Q: What does DFT-r2SCAN give for ZrRbCsCl₆ in F4̄3m, #216?
A: The energy of mixing from Rb2ZrCl6 and Cs2ZrCl6 in the Fm-3m structure is 2.218 meV/atom.